First-principles data

Task: estimate the r2SCAN-D4//ωB97X-D3(BJ) result for the gas-phase dissociative ionization e⁻ + OEt → HCHO + CH3⁺ + 2 e⁻ (parent molecule: ethoxyl radical) (remark: not checked against measurements; a structure keeps a stray imaginary mode).
Answer: thermochemical threshold at 0 K 10.78 eV

Task: estimate the scalar-relativistic MP2 result for an isolated neutral S–Mn atom pair (state: lowest found, energy reference: free atoms) (remark: not checked against measurements).
Answer: interatomic potential at 0.5 Å 813.5 eV, interatomic potential at 0.6 Å 475.1 eV, interatomic potential at 0.7 Å 284.4 eV, interatomic potential at 0.8 Å 165.1 eV, interatomic potential at 0.9 Å 96.29 eV and interatomic potential at 1 Å 60.01 eV

Q: What does RPBE-D3//r2SCAN+rVV10 give for N2O-adsorbed hydroxylated wurtzite ZnO(0001) slab with 5.6 bridging OH/nm² (undissociated, 0.92 molecules/nm²) (remark: not checked against measurements; the slab has an unscreened polarization field)?
A: The adsorption energy E_ads (negative = exothermic) is -0.27 eV.

Q: What does B2GP-PLYP-D3(BJ)//ωB97X-D3(BJ) give for the gas-phase dissociative electron attachment e⁻ + SH(NMe2) → S(NMe2)⁻ + H (remark: not checked against measurements)?
A: The thermochemical threshold at 0 K is 1.70 eV.

Task: estimate the optB88-vdW//r2SCAN+rVV10 result for an inhibitor layer of (dimethylamino)trimethylsilane (bound by SiMe3(NMe2) → SiC3H9* + C2H6N*, opening a bond of the surface) on dehydrated amorphous SiO2 with 1.4 free OH groups per nm² and strained, exposed Si atoms (cell footprint 1.45 nm²) (remark: r2SCAN+rVV10 missed its lab check on layers' densities and losses; one more molecule would fit; one patch of a glass that a learned potential made; the slab has a lower form).
Answer: ΔE_rxn per added molecule, 0 → 0.7 nm⁻² -3.58 eV and ΔE_rxn per added molecule, 0.7 → 1.4 nm⁻² -1.72 eV

Q: What does ωB97X-D3(BJ) give for gaseous SnH2(NMe3)⁻ (doublet, in loosely held pieces, anion of: dihydrido(trimethylamine)tin)?
A: The shortest d(Sn–H) is 1.796 Å and the Sn–N separation is 5.105 Å.

Task: estimate the DFT (r2SCAN) result for the Σ3 (111)[1-10] symmetric tilt grain boundary in bcc Nb (remark: this method missed its lab check; a lower structure of the clean boundary exists).
Answer: grain boundary energy per unit area 1.384 J/m² and V_exc per unit area 0.11 Å

Q: What does DD-PBE0 on r2SCAN+rVV10 geometries give for perovskite SrTiO3 with 7 Sn for Ti in 8 formula units (one quasi-random cell, stress-free, space group P-1) (remark: not checked against measurements)?
A: The computed bandgap is 4.58 eV.

Q: What does PBE0-D3(BJ)/SMD//B3LYP-D4 with no outer waters give for the aqueous conversion of [Zr(SO3)(OH)2(H2O)4] (dodecahedral, singlet, ligand bound by 2 O) to [Zr(SO3)(OH)2(H2O)2] (octahedral, singlet, ligand bound by 2 O) (balanced by liquid water; ligand, in any protonation state: sulfite) (remark: not checked against measurements)?
A: The ΔG°(25 °C) is -22.0 kJ/mol.

Task: estimate the PBE0-D3(BJ)//ωB97X-D3(BJ) result for gaseous OtBu (name: tert-butoxyl radical) (remark: not checked against measurements).
Answer: ionization energy without geometry relaxation 9.63 eV, adiabatic ionization potential with rearrangement of the cation 5.91 eV, EA_vert 1.42 eV and VDE (anion) 1.80 eV

Task: estimate the r2SCAN+rVV10 result for the reaction O-H* + HfCl4 → O-HfCl3* + HCl at a full inhibitor layer of aniline (bound by aniline + OH* → C6H6N* + H2O; 4.2 per nm²) on amorphous HfO2 with 6.7 OH per nm² (1.19 nm² cell) (remark: one patch of a glass that a learned potential made).
Answer: q_Bader of the reacting H atom at the transition state 0.52 e, q_Bader of the reacting Hf atom at the transition state 2.54 e and q_Bader of the reacting Cl atom at the transition state -0.63 e

Task: estimate the harmonic transition-state theory on r2SCAN+rVV10//rev-vdW-DF2 result for the surface reaction CCHCHCO_ads → CCCHCO_ads + H_ads on single-crystal Mo(110) (remark: the same calculation in rev-vdW-DF2 missed its lab check on barriers).
Answer: log10 of the forward rate coefficient in s⁻¹ at 200 °C 3.1, log10 of the forward rate coefficient in s⁻¹ at 300 °C 4.9, log10 of the forward rate coefficient in s⁻¹ at 400 °C 6.2 and log10 of the reverse reaction rate per site in s⁻¹ at unit coverages and 300 °C 3.5